DFT results

Within r2SCAN+U, Li2CeVO4 [I-4m2] is found to have an electron density of states mass of 50 m_e, an effective density of conduction states at 300 K of 8.8e+21 per cm³, a distance to the next conduction band of its spin of 0.00 eV, a hole mass of 5.5 m_e, a hole density of states mass of 10 m_e and an effective density of valence states at 300 K of 8.2e+20 per cm³.